Calculated properties

We ran r2SCAN on HSE06 geometries on an Ag atom occupying a Mg lattice site (AgMg) in magnesium oxide [Fm-3m] (charge 0, spin 1/2, about D4h symmetry, nucleus: Ag with 6 O at 2.14 to 2.26 Å, part of the defect and with the most spin) (remark: transition-metal guests' couplings missed their lab check; the orbital term is left out, and may be large) and found that its isotropic component of the silver-107 hyperfine tensor is 85.3 MHz and its axial component b of the ¹⁰⁷Ag hyperfine tensor (A∥ = A_iso + 2b) is -32.3 MHz.